r2SCAN+rVV10 gives the reaction O-H* + ZnEt2 → O-ZnEt* + C2H6 (ZnEt2 = diethylzinc) at a full inhibitor layer of butanethiol (bound by BuSH + OH* → C4H9S* + H2O; 3.3 per nm²) on amorphous HfO2 with 6.7 OH per nm² (1.19 nm² cell) (remark: one patch of a glass that a learned potential made) a H–C distance between the reacting atoms in the transition state of 1.49 Å, a Zn–O distance between the reacting atoms in the transition state of 2.92 Å, an O–H distance between the reacting atoms in the transition state of 1.18 Å and a Zn–C distance between the reacting atoms in the transition state of 2.10 Å.
r2SCAN+rVV10 predicts that the reaction [C6H6N]H* + Ru(EtCp)2 → [C6H6N]Ru(EtCp)* + EtCpH (Ru(EtCp)2 = bis(ethylcyclopentadienyl)ruthenium) at a full inhibitor layer of aniline (bound by aniline → aniline*; 0.9 per nm²) on amorphous Al2O3 with 7.2 F per nm² (1.11 nm² cell) (remark: an unconfirmed saddle; one patch of a glass that a learned potential made; the slab has a lower form) has a H–C distance between the reacting atoms in the transition state of 1.11 Å, a Ru–N distance between the reacting atoms in the transition state of 3.20 Å, a N–H distance between the reacting atoms in the transition state of 2.24 Å, a reacting Ru-C distance at the transition state, shortest of 5 of 2.18 Å and a longest reacting Ru–C distance at the TS (of 5) of 2.42 Å.
r2SCAN+rVV10 predicts that the reaction O-H* + Ru(tmm)(CO)3 → O-Ru(CO)3(tmm·H)* (Ru(tmm)(CO)3 = tricarbonyl(trimethylenemethane)ruthenium) at a full inhibitor layer of (dimethylamino)trimethylsilane (bound by SiMe3(NMe2) + H* → SiC3H9* + C2H7N; 3.4 per nm²), less one molecule per cell, on Si(100)-(2×1):OH,H (one pair per dimer, OH confined to one side of the dimer row) (1.18 nm² cell) has a H–C distance between the reacting atoms in the transition state of 1.20 Å, a Ru–O distance between the reacting atoms in the transition state of 2.98 Å, an O–H distance between the reacting atoms in the transition state of 1.72 Å and a Ru–C distance between the reacting atoms in the transition state of 2.45 Å.
r2SCAN+rVV10 gives the reaction O-H* + Ru(tmm)(CO)3 → O-Ru(CO)3(tmm·H)* (Ru(tmm)(CO)3 = tricarbonyl(trimethylenemethane)ruthenium) at a full inhibitor layer of 1,3-diisopropylimidazol-2-ylidene (bound by IiPr + H* → C9H17N2*; 0.7 per nm²) on methylated amorphous SiO2 (a model of SiOCH), with 2.8 Si-CH3 and 1.4 OH per nm² (1.45 nm² cell) (remark: one patch of a glass that a learned potential made; the slab may have a lower form) a H–C distance between the reacting atoms in the transition state of 1.51 Å, a Ru–O distance between the reacting atoms in the transition state of 2.35 Å, an O–H distance between the reacting atoms in the transition state of 1.16 Å and a Ru–C distance between the reacting atoms in the transition state of 3.27 Å.
r2SCAN+rVV10 gives the reaction [C6H5N]H* + Ru(EtCp)2 → [C6H5N]Ru(EtCp)* + EtCpH (Ru(EtCp)2 = bis(ethylcyclopentadienyl)ruthenium) at a full inhibitor layer of aniline (bound by aniline + OH* → C6H6N* + H2O; 2.7 per nm²), less one molecule per cell, on amorphous MoO3 with 4.1 × 10¹⁴ OH/cm² (model of Mo native oxide) (1.46 nm² cell) (remark: one patch of a glass that a learned potential made) a H–C distance between the reacting atoms in the transition state of 1.37 Å, a Ru–N distance between the reacting atoms in the transition state of 2.17 Å, a N–H distance between the reacting atoms in the transition state of 1.29 Å, a reacting Ru-C distance at the transition state, shortest of 5 of 2.16 Å and a longest reacting Ru–C distance at the TS (of 5) of 3.19 Å.
r2SCAN+rVV10 gives the reaction [C9H21NO3Si]H* + Ru(EtCp)2 → [C9H21NO3Si]Ru(EtCp)* + EtCpH (Ru(EtCp)2 = bis(ethylcyclopentadienyl)ruthenium) at a full inhibitor layer of (3-aminopropyl)triethoxysilane (bound by APTES → SiC9H22NO3* + H*; 1.7 per nm²) on a-Si3N4 with an areal density of 4.3 per nm² for NH2 and 4.3 per nm² for NH (1.16 nm² cell) (remark: a spectator ligand has slipped on or left its metal; an unconfirmed saddle; one patch of a glass that a learned potential made; the reference layer relaxed to a lower form; the slab has a lower form) a H–C distance between the reacting atoms in the transition state of 1.48 Å, a Ru–N distance between the reacting atoms in the transition state of 2.13 Å, a N–H distance between the reacting atoms in the transition state of 2.19 Å, a reacting Ru-C distance at the transition state, shortest of 5 of 2.11 Å and a longest reacting Ru–C distance at the TS (of 5) of 2.20 Å.
r2SCAN+rVV10 gives the reaction [C2H4S2]H* + Ru(EtCp)2 → [C2H4S2]Ru(EtCp)* + EtCpH (Ru(EtCp)2 = bis(ethylcyclopentadienyl)ruthenium) at a full inhibitor layer of 1,2-ethanedithiol (bound by ethanedithiol → C2H5S2* + ½ H2; 6.1 per nm²) on pristine Cu(111) (1.48 nm² cell) a H–C distance between the reacting atoms in the transition state of 1.63 Å, a Ru–S distance between the reacting atoms in the transition state of 2.39 Å, a S–H distance between the reacting atoms in the transition state of 1.49 Å, a reacting Ru-C distance at the transition state, shortest of 5 of 2.13 Å and a longest reacting Ru–C distance at the TS (of 5) of 3.14 Å.